Simulation summary

[sX-LDA] HgMgSe4Te2Zn4 (Cm, No. 8): calculated band gap = 1.5 eV
[N12] NaLiAu2Pb2Te4 (P2): hole mass (harmonic mean over directions) = 0.556 m_e
[optPBE-vdW] Ca-Mg-Cd compound CaMg2Cd3 (P4/mmm, No. 123): formation energy = -0.2 eV/atom
[HSEsol] rubidium tantalum arsenide RbTaAs2 (I-42d, No. 122): calculated smallest direct gap = 0.854 eV
[PET-MAD-S 1.6 (machine-learned potential)] tantalum antimonide TaSb2 (Immm, No. 71) (remark: doubtful: it relaxed to a cell whose proportions differ from the given one's by over 8%): formation energy = 0.5 eV/atom
[PET-OMat-S (machine-learned potential)] Ta-Nb-Sn compound TaNbSn (I4mm, No. 107): volume = 19 Å³/atom
[LDA] Hf-Ag-Cu-Ni compound Hf8Ag2CuNi (I4/mmm, No. 139): density of states within about 0.4 eV of the Fermi level = 0.619 states/eV per atom
[PET-OMAD-S (machine-learned potential)] ordered CdSe0.625Te0.375 (P3m1, No. 156): volume = 30 Å³/atom
[PET-OMAD-S (machine-learned potential)] magnesium aluminum selenide MgAl2Se4 (I-42m, No. 121), -1.5% biaxial strain in the (001) plane: energy relative to the unstrained cell = 2.888 meV/atom, mean in-plane stress, positive in tension = -1.275 GPa
[SevenNet-l3i5 (machine-learned potential)] thortveitite-type O7Sc2Si2, +1.2% biaxial strain in the (001) plane: energy relative to the unstrained cell = 2.371 meV/atom, mean in-plane stress, positive in tension = 2.650 GPa
[LDA (VWN)] vanadium nickel silicide VNi2Si2 (I4/mmm, No. 139): density of states within about 0.2 eV of the Fermi level = 0.737 states/eV per atom, spin polarisation near the Fermi level = -2.42 %, largest spin moment on one atom = 0.528 μB
[LDA] Ti6BSi2 (P-62m) (remark: doubtful: it includes the strain energy of another functional's geometry): formation energy = -0.7 eV/atom